the [Zn(H2PO4)(H2O)5]⁺ cation in water (octahedral, singlet, ligand bound by 1 phosphoryl O, protonated at phosphoryl O ×2; ligand, in any protonation state: phosphate) was studied in B3LYP-D4/C-PCM with no outer waters, where its bond length from Zn to the ligand's phosphoryl O equals 2.057 Å, its minimum Zn–O(H2O) bond distance equals 2.135 Å and its greatest zinc–oxygen bond length to an aqua ligand equals 2.167 Å.